[r2SCAN] LaTmO3 [Pnma, no. 62]: high-frequency dielectric constant = 4.26, lowest optical phonon frequency ω_opt(Γ) = 77 cm⁻¹, maximum zone-center phonon frequency with LO-TO splitting = 633 cm⁻¹
[r2SCAN+rVV10] La4Sb3O4 [I4/mmm, no. 139], (1 0 3)-oriented surface: work function = 3.54 eV
[r2SCAN, averaged at 300 K, over all directions] Cu2MgSiSeS3 [Pmn21]: avg. mh* = 1.34 m0
[r2SCAN] Cd3TeS2 [Fdd2, no. 43]: CBM effective mass = 0.14 m0